r2SCAN meta-GGA run on orthorhombic CuAc2O4 [Pbcm] finished: calculated least direct gap = 0.69 eV
HSE06 hybrid DFT run on orthorhombic In2VO8As [Amm2] finished: calculated least direct gap = 4.26 eV
r2SCAN meta-GGA run on NbGe2 [Cmcm] finished: density = 7.87 g/cm³, energy above competing phases = 148 meV/atom, cohesive energy = 4.91 eV/atom, states at Fermi level = 0.51 per eV per atom [experiment: NbGe2 (CrSi2 type, P6222): density 8.2 g/cm³ (x-ray density)]
HSE06 hybrid DFT run on RbKGa2O4 [I-4] finished: net magnetic moment = 0.00 μB per atom
HSE06 hybrid DFT run on monoclinic TiPb3O5 [P2_1] finished: calculated least direct gap = 3.82 eV, calculated band gap with spin-orbit coupling = 3.44 eV, density = 7.33 g/cm³, energy above competing phases = 19 meV/atom
r2SCAN+rVV10 run on hexagonal Bi3Th5 [P6_3/mcm] (remark: the magnetic order is undecided) finished: largest atomic moment = 0.15 μB, magnetisation = 0.06 T, size of the spin polarisation at Fermi level = 30 %, lead of parallel spins over the best other order = 3 meV per magnetic atom
r2SCAN meta-GGA run on orthorhombic Nb11TaSi11B [Imm2] finished: formation energy = -0.60 eV per atom
r2SCAN meta-GGA run on rhombohedral Al6Ba4O13 [R32] finished: volume = 16.1 Å³ per atom
r2SCAN meta-GGA run on monoclinic TaNd3N4(2 0 -1) surface [C2/c] finished: adsorption energy of whole NH3 in r2SCAN = -0.69 eV
r2SCAN meta-GGA run on hexagonal Mo2TaC3 [P6_3/mmc], O in dilute solid solution finished: heat of solution of O on C's site = -1.65 eV, heat of solution of O on C's site at saturation = 2.21 eV, change of volume by one atom of O on C's site = 0.8 Å³
r2SCAN+rVV10 run on hexagonal W6In4N9 [P-62m] finished: bulk modulus = 127 GPa
the study of a defect (r2SCAN, against HSE06's band edges) run on trigonal SrB2O3F2 [P31m], copper in an interstitial position finished: defect's formation energy in mid-gap, under the growth that favours it = 4.32 eV, mid-gap cost of interstitial Cu from its element = 4.32 eV
r2SCAN meta-GGA run on cubic double perovskite TaAlSr2O6 finished: density = 6.74 g/cm³, energy above competing phases = -55 meV/atom, cohesive energy = 6.59 eV/atom
r2SCAN meta-GGA run on rhombohedral Ti3MnTe6 [R-3] finished: density = 6.08 g/cm³, energy above competing phases = 12 meV/atom, cohesive energy = 3.88 eV/atom, states at Fermi level = 0.49 per eV per atom
DFT (PBEsol) run on hexagonal Pb3Zr6C4 [P-6m2] finished: shear modulus = 74 GPa, Young's modulus = 184 GPa
r2SCAN+rVV10 run on orthorhombic Sc4TeSe2 [Cmcm] finished: elongation of the equilibrium shape = 1.08, flatness of the equilibrium shape = 1.08, share of the equilibrium shape on its main form of face = 48 %, mean surface energy of the equilibrium shape = 0.88 J/m², formation energy of a 5 nm particle = -1.239 eV per atom, sphericity of the equilibrium shape = 0.91